Simulation summary

crystal  space group  system  method  remark  result
cubic ReO3  -  W-for-Re substitution, 1 in 8  vdW-DF-C09  doubtful: it includes the strain energy of another functional's geometry  substitutional energy -2.09 eV
PbZnO2  P21/m  (010) surface, 16.5 Å film  SCAN  doubtful: the cells may differ in a second way, such as a distortion that only some of them made, so their differences needn't come from the stated change  calculated E_g 1.99 eV